formula, space group, system, functional, result
Re5B6, P63/mmc, -, r2SCAN, ρ 14.84 g/cm³; energy relative to competing phases 13 meV atom⁻¹; E_coh per atom 7.19 eV per atom; DOS at the Fermi level 0.25 per eV per atom
Ca3Sn2Se2S3, I4/mmm, (001) surface plane, r²SCAN+rVV10, γ_surf 0.44 J m⁻²